- Cd2TeO5 in C2/c, no. 15: r²SCAN shear modulus 37 GPa, Young's modulus 101 GPa
- In4SiTe4 in Pa-3, no. 205: r2SCAN+rVV10 shear modulus 12 GPa, Young's modulus 33 GPa
- GaCo2O6 in P42/mnm, no. 136: r²SCAN shear modulus 81 GPa, Young's modulus 219 GPa
- Rh7AsP3 in I4/mmm: r²SCAN shear modulus 63 GPa, Young's modulus 170 GPa
- SmYGe2 in Pmn21: GGA-PBEsol shear modulus 60 GPa, Young's modulus 147 GPa
- HfTaN3 in R-3: r²SCAN shear modulus 114 GPa, Young's modulus 297 GPa
- cubic Rb3Sb in Fm-3m: r2SCAN+rVV10 shear modulus 7 GPa, Young's modulus 18 GPa
- Al28MgO42 in P3, no. 143: r²SCAN shear modulus 137 GPa, Young's modulus 343 GPa
- NiPd2Si3 in P21/c: r²SCAN shear modulus 67 GPa, Young's modulus 178 GPa
- NbTi2B4 in Imm2, no. 44: r²SCAN shear modulus 224 GPa, Young's modulus 519 GPa
- Al2ScCu2KSi2O12 in P-1, no. 2: r2SCAN+U shear modulus 32 GPa, Young's modulus 80 GPa
- Au4Ir15Ni8 in C2/m, no. 12: r²SCAN shear modulus 116 GPa, Young's modulus 303 GPa
- palladium ditelluride in P-3m1, no. 164: r2SCAN+rVV10 shear modulus 27 GPa, Young's modulus 71 GPa
- TiSi31 in I-43m, no. 217: r²SCAN shear modulus 55 GPa, Young's modulus 137 GPa
- RhPdTe2 in P-3m1, no. 164: r²SCAN shear modulus 27 GPa, Young's modulus 75 GPa
- PbSc2S4 in Pnma: r²SCAN shear modulus 37 GPa, Young's modulus 96 GPa
- Mo2Tc2C3 in P-6m2: r²SCAN shear modulus 232 GPa, Young's modulus 572 GPa
- Ta3GaAg3KO12 in P21/m, no. 11: r²SCAN shear modulus 92 GPa, Young's modulus 239 GPa
- Mo4Ti12N15 in I4/mmm, no. 139: r²SCAN shear modulus 187 GPa, Young's modulus 466 GPa
- Zn7CdSe8 in F-43m, no. 216: r²SCAN shear modulus 27 GPa, Young's modulus 71 GPa
- Y2Bi12HfOsO24 in R-3: r²SCAN shear modulus 28 GPa, Young's modulus 72 GPa
- Ni7Si2 in P-31m: r²SCAN shear modulus 116 GPa, Young's modulus 300 GPa
- In3TlGe4O14 in R-3m, no. 166: r²SCAN shear modulus 91 GPa, Young's modulus 241 GPa
- GaFe3B in C2/m, no. 12: r²SCAN shear modulus 78 GPa, Young's modulus 202 GPa
- Ti3MoN4 in I-43m: r²SCAN shear modulus 172 GPa, Young's modulus 433 GPa
- Zr8Si8Sb3AsTe4 in Cmm2: r²SCAN shear modulus 66 GPa, Young's modulus 162 GPa
- HfZnY2Rb4O8 in Cmce, no. 64: r2SCAN+rVV10 shear modulus 48 GPa, Young's modulus 123 GPa
- zinc metaarsenite in P42/mbc, no. 135: r²SCAN shear modulus 25 GPa, Young's modulus 65 GPa
- Cu22MgSr6 in Fm-3m, no. 225: r²SCAN shear modulus 26 GPa, Young's modulus 68 GPa
- PtAlSi in F-43m: GGA-PBEsol shear modulus 40 GPa, Young's modulus 110 GPa
- CoAc2 in Pnma, no. 62: r²SCAN shear modulus 14 GPa, Young's modulus 37 GPa
- Ta2Te2O11 in P-1, no. 2: r²SCAN shear modulus 82 GPa, Young's modulus 191 GPa